Task: estimate the MACE-MPA-0 (machine-learned potential) result for AlB2-type CrB2 in P6/mmm, No. 191 (under +0.75% shear between [1-100] and [11-20]).
Answer: strain energy per atom 0.302 meV/atom and σ_shear 1.701 GPa